rock-salt LiBr in Fm-3m
functional: r2SCAN meta-GGA
static dielectric constant ε0: 14.5
measured: static permittivity 13.2 (table mostly at 300 K)